DFT results

[r2SCAN] amorphous InGaZnO4 of low density (5.24 g/cm³), O atom (bonded to 2 In and 2 Zn; 3.83 Å from the defect) at interstitial H (charge -1; as a hydroxyl; nearest metals Zn at 2.7 Å, In at 2.8 Å, Ga at 2.8 Å, In at 3.0 Å and Zn at 3.1 Å) (remark: such values missed their lab check; a learned potential made the glass; metals trap two of the electrons, and in HSE06 such forms are almost never as stable as charge +1; includes a lasting rearrangement of the glass): quadrupole coupling C_Q of ¹⁷O = -2.29 MHz, field-gradient asymmetry η = 0.26